Calculated properties

[PBEsol ΔSCF on r2SCAN+rVV10 geometries] bare AlN(10-10), surface Al atom (bonded to 3 N, and to O of the adsorbate; level with the adsorbate-free surface's top heavy atom; one of 2 alike) beside reacted HCOOH (split into CHO2 (on Al) and H (on N)), coverage 1.08 per nm² (remark: its lab check passed, but had no case like this; its calibration, in a metal, may not carry over; other products may be lower): Al 2p3/2 core-electron binding energy (CEBE) from the adsorbate-free substrate's vacuum level on a scale anchored to one measured line = 77.89 eV
[r2SCAN ΔSCF on r2SCAN+rVV10 geometries] bare α-Al2O3 (0001) substrate, surface Al atom (bonded to 3 O, and to N of the adsorbate; 0.3 Å above the adsorbate-free surface's top heavy atom; one of 3 alike) beside intact adsorbed Zr(NMe2)4, adsorbed at a surface density of 0.73 × 10¹⁴ per cm² (remark: its lab check passed, but had no case like this; its calibration, in a metal, may not carry over): Al 2p3/2 core-electron binding energy (CEBE) from the adsorbate-free substrate's vacuum level on a scale anchored to one measured line = 78.04 eV
[r2SCAN ΔSCF on r2SCAN+rVV10 geometries] OH-terminated α-cristobalite SiO2(101) bearing 4.9 single Si–OH groups per square nanometer, Al atom (in AlCl3; bonded to 3 Cl, and to O of the surface; one of 2 alike) of reacted Al2Cl6 (split into 2 × AlCl3 (on O)), adsorbed at a surface density of 0.61 × 10¹⁴ per cm² (remark: its lab check passed, but had no case like this; its calibration, in a metal, may not carry over; other products may be lower): Al 2p3/2 core-electron binding energy (CEBE) from the adsorbate-free substrate's vacuum level on a scale anchored to one measured line = 80.77 eV
[RPBE ΔSCF on r2SCAN+rVV10 geometries] bare RuAl(110), surface Al atom (bonded to 6 Ru and 4 Al, and to O of the adsorbate; level with the adsorbate-free surface's top heavy atom) beside intact adsorbed acetylacetone (enol), coverage 1.00 per nm² (remark: its lab check passed, but had no case like this; its calibration, in a metal, may not carry over): Al 2p3/2 core-level binding energy (CLBE, Fermi-level reference, aligned to one measured peak) = 72.33 eV
[RPBE ΔSCF on r2SCAN+rVV10 geometries] clean NiAl(110), surface Al atom (bonded to 6 Ni and 2 Al, and to O of the adsorbate; 0.2 Å above the adsorbate-free surface's top heavy atom) beside intact adsorbed EtOH, adsorbed at a surface density of 1.08 × 10¹⁴ per cm² (remark: its lab check passed, but had no case like this; its calibration, in a metal, may not carry over): Al 2p3/2 core-level binding energy (CLBE, Fermi-level reference, aligned to one measured peak) = 72.91 eV
[RPBE ΔSCF on r2SCAN+rVV10 geometries] bare Rh(111), Al atom (bonded to H and 2 C, and to 3 Rh of the surface) of intact adsorbed AlHMe2, coverage 1.01 per nm² (remark: its lab check passed, but had no case like this; its calibration, in a metal, may not carry over; at best metastable, as a reacted form is lower): Al 2p3/2 core-level binding energy (CLBE, Fermi-level reference, aligned to one measured peak) = 72.83 eV
[RPBE ΔSCF on r2SCAN+rVV10 geometries] bare Al(111), surface Al atom (bonded to 9 Al, and to N of the adsorbate; 0.1 Å above the adsorbate-free surface's top heavy atom; one of 3 alike) beside adsorbed atomic N, coverage 0.91 per nm² (remark: its lab check passed, but had no case like this): Al 2p3/2 core-level binding energy (CLBE, Fermi-level reference, aligned to one measured peak) = 72.74 eV, Al 2p3/2 relative binding energy (substrate line set to zero) = 0.10 eV